Calculated properties

With DFT (LDA), we obtain for Al2Nb3 (100) (P4/mbm) (17.4 Å thick) (remark: doubtful: it includes the strain energy of another functional's geometry) a surface energy γ of 2.72 J m-2. Calculations on In3CuPt2La3 (10-10) (P-62m) (13.3 Å thick) with DFT (PBEsol) yield a surface energy γ of 1.24 J m-2. With DFT (PBEsol), we obtain for NiNbGe (010) (Pnma) (5.6 Å thick) a surface energy γ of 2.56 J m-2. With DFT (r2SCAN), we obtain for Ga2Ta4N (010) (Pbam) (14.7 Å thick) a surface energy γ of 2.89 J m-2. With DFT (PBEsol), we obtain for Pd2Pt5Fe5 (100) (C2/m) (6.0 Å thick) a surface energy γ of 2.38 J m-2. With hybrid DFT (HSE06), we obtain for Ga2CuSc (001) (Cmcm) (9.5 Å thick) (remark: doubtful: it includes the strain energy of another functional's geometry) a surface energy γ of 1.67 J m-2. Calculations on the (11-20) surface of MgYPt2Si2 (P-3m1) (10.5 Å film) with DFT (r2SCAN) yield a surface energy γ of 1.49 J m-2. With DFT (r2SCAN), we obtain for BiCdS2Cl (100) (C2/m) (12.7 Å thick) a surface energy γ of 0.41 J m-2.